First-principles data

Q: What does r²SCAN+rVV10 give for bis(ethylcyclopentadienyl)ruthenium adsorbed on a full inhibitor layer of butyltrihydroxysilane (bound by Si(nBu)(OH)3 → SiC4H11O3* + H*; 2.8 per nm²) on methylated amorphous SiO2 (a model of SiOCH), with 2.8 Si-CH3 and 1.4 OH per nm² (1.45 nm² cell) (remark: not checked against measurements; one patch of a glass that a learned potential made; the slab may have a lower form)?
A: The adsorption energy of the intact molecule, negative when bound is -0.79 eV.